Computed values

HSE06 predicts that the (100) surface plane of CdHg₂S₃ (space group Imm2, No. 44) (d_slab = 6.2 Å) has a calculated minimum direct energy gap of 1.982 eV.

HSE06 predicts that the (11-20) surface plane of Hg₃S₂Se (space group P3m1, No. 156) (d_slab = 8.4 Å) (remark: doubtful: the cells may differ in a second way, such as a distortion that only some of them made, so their differences needn't come from the stated change) has a calculated minimum direct energy gap of 1.442 eV.

r2SCAN predicts that the (100) surface plane of ordered In₀.₈Ga₀.₂P (space group I-4m2, No. 119) (d_slab = 6.1 Å) has a calculated minimum direct energy gap of 1.114 eV. Experimentally, bulk In0.8Ga0.2P (alloy, F-43m) has a band gap of 1.54 eV (single crystal, 300 K, direct, absorption).

r2SCAN+D3(BJ) predicts that SrMgBiI (space group R-3m, No. 166) has a calculated minimum direct energy gap of 1.901 eV.

r2SCAN+SOC gives the (100) surface plane of HfZrN₂O (space group I4mm, No. 107) (d_slab = 8.0 Å) a calculated minimum direct energy gap of 3.194 eV.

HISS gives the (010) surface plane of ordered In₁.₅Ga₀.₅NAs (space group Cm, No. 8) (d_slab = 9.6 Å) a calculated minimum direct energy gap of 1.445 eV.

r2SCAN gives the (010) surface of Ga3Al2N2Sb3 (space group Cm) (7.7 Å film) a calculated minimum direct energy gap of 1.326 eV.

r2SCAN predicts that the (110) surface plane of LaCN₂F (space group P2₁/m, No. 11) (d_slab = 12.6 Å) has a calculated minimum direct energy gap of 3.487 eV.